Computed values

Within r²SCAN on r²SCAN+rVV10 geometries, a surface Ru atom (bonded to 9 Ru, and to Si of the adsorbate; level with the adsorbate-free surface's top heavy atom) beside reacted SiMe3Cl (split into C3H9Si (on Ru) and Cl (on Ru)) on bare Ru(0001) surface (coverage 0.99 per nm²) (remark: other products may be lower) is found to have a ground-state partial charge on Ru from Bader analysis of -0.22 e and a Bader charge on Ru in the core-hole state, including the charge of the hole of -0.49 e.